Compound; Symmetry; System; Theory; Remark; Result
B1 Cs1 Na2 O3 (100) surface; Pmmn; film 11.7 angstroms in thickness; HSE06@PBE; -; valence band maximum below the vacuum level 5.36 eV
Ir1 Re3; I4/mmm; neutral vacancy on the Re sublattice (V_Re) (site 2 of 2), in the rhenium-rich limit, using a cell of 32 atoms; r²SCAN; -; formation energy 2.98 eV
Co1 Cu2 Ti1 (110) surface; Pmmm; film 6.5 angstroms in thickness; GGA-PBE; -; E_surf 1.63 J m-2
Br11 Cs4 Hf1 I1 Zr1; Cm; -; GGA-PBE; doubtful: it includes the strain energy of another functional's geometry; enthalpy of mixing ΔH_mix from the R-3m end members Cs₄HfZrI₁₂ and Cs₄HfZrBr₁₂ 3.256 meV/atom